{"formula": "aminated monoclinic HfO2(001), with 3.8 bridging NH2 and 3.8 bridging OH per nm²", "case": "surface Hf atom (bonded to 5 O, and to 2 O of the adsorbate; 1.3 Å below the adsorbate-free surface's top heavy atom) beside reacted CO2 (turned into CH2NO2 (with NH2 from the slab, on Hf)), coverage 0.95 per nm²", "xc": "PBEsol ΔSCF on r2SCAN+rVV10 geometries", "remark": "its lab check passed, but had no case like this; the surface is metastable, as it has a lower form; its calibration, in a metal, may not carry over; other products may be lower; less sure for a transition metal in a compound", "core-level Hf 4f7/2 binding energy (from the vacuum level of the adsorbate-free surface, calibrated to one measured line) [eV]": 20.41}